{"compound": "platinum dialuminide", "space_group": "Fm-3m", "system": "In impurity, element-rich limits at μi = μi(pure element) or where a vacancy formation energy reaches zero, other compounds neglected", "method": "r²SCAN", "remark": "this method missed its lab check", "equilibrium activation energy for diffusion by the Al vacancy mechanism, relative to its most stable site (Pt-rich limit) [eV]": 1.84, "equilibrium activation energy Q for diffusion via Al vacancies in the Al-rich limit, measured from its lowest-energy site [eV]": 3.85}
{"compound": "CuAl2", "space_group": "I4/mcm", "system": "dissolved Y, rich limits set by the pure elements or spontaneous vacancies, ignoring other compounds", "method": "PBEsol on r2SCAN geometries", "remark": "the same calculation in r2SCAN missed its lab check; this route is in doubt", "equilibrium activation energy for diffusion by the Al vacancy mechanism, relative to its most stable site (Cu-rich limit) [eV]": 1.78, "equilibrium activation energy Q for diffusion via Al vacancies in the Al-rich limit, measured from its lowest-energy site [eV]": 2.04}
{"compound": "ruthenium aluminide", "space_group": "Pm-3m", "system": "Sb impurity, element-rich limits at μi = μi(pure element) or where a vacancy formation energy reaches zero, other compounds neglected", "method": "RPBE on r2SCAN geometries", "remark": "the same calculation in r2SCAN missed its lab check; this route is in doubt", "equilibrium activation energy for diffusion by the Al vacancy mechanism, relative to its most stable site (Ru-rich limit) [eV]": 5.05, "equilibrium activation energy Q for diffusion via Al vacancies in the Al-rich limit, measured from its lowest-energy site [eV]": 7.04}
{"compound": "NbAl3", "space_group": "I4/mmm", "system": "dissolved Ca, rich limits set by the pure elements or spontaneous vacancies, ignoring other compounds", "method": "PBEsol on r2SCAN geometries", "remark": "the same calculation in r2SCAN missed its lab check", "equilibrium activation energy for diffusion by the Al vacancy mechanism, relative to its most stable site (Nb-rich limit) [eV]": 3.07, "equilibrium activation energy Q for diffusion via Al vacancies in the Al-rich limit, measured from its lowest-energy site [eV]": 5.37}
{"compound": "rhodium aluminide", "space_group": "Pm-3m", "system": "Si impurity, element-rich limits at μi = μi(pure element) or where a vacancy formation energy reaches zero, other compounds neglected", "method": "RPBE on r2SCAN geometries", "remark": "the same calculation in r2SCAN missed its lab check", "equilibrium activation energy for diffusion by the Al vacancy mechanism, relative to its most stable site (Rh-rich limit) [eV]": 1.76, "equilibrium activation energy Q for diffusion via Al vacancies in the Al-rich limit, measured from its lowest-energy site [eV]": 3.34}
{"compound": "OsAl", "space_group": "Pm-3m", "system": "dissolved Ta, rich limits set by the pure elements or spontaneous vacancies, ignoring other compounds", "method": "optB86b-vdW on r2SCAN geometries", "remark": "the same calculation in r2SCAN missed its lab check", "equilibrium activation energy for diffusion by the Al vacancy mechanism, relative to its most stable site (Os-rich limit) [eV]": 6.99, "equilibrium activation energy Q for diffusion via Al vacancies in the Al-rich limit, measured from its lowest-energy site [eV]": 7.72}
{"compound": "intermetallic Ni2Al3", "space_group": "P-3m1", "system": "Sb impurity, element-rich limits at μi = μi(pure element) or where a vacancy formation energy reaches zero, other compounds neglected", "method": "RPBE on r2SCAN geometries", "remark": "the same calculation in r2SCAN missed its lab check; this route is in doubt", "equilibrium activation energy for diffusion by the Al vacancy mechanism, relative to its most stable site (Ni-rich limit) [eV]": 2.35, "equilibrium activation energy Q for diffusion via Al vacancies in the Al-rich limit, measured from its lowest-energy site [eV]": 3.34}
{"compound": "purple plague", "space_group": "Fm-3m", "system": "Nb impurity, element-rich limits at μi = μi(pure element) or where a vacancy formation energy reaches zero, other compounds neglected", "method": "RPBE on r2SCAN geometries", "remark": "the same calculation in r2SCAN missed its lab check", "equilibrium activation energy for diffusion by the Al vacancy mechanism, relative to its most stable site (Au-rich limit) [eV]": 1.74, "equilibrium activation energy Q for diffusion via Al vacancies in the Al-rich limit, measured from its lowest-energy site [eV]": 2.37}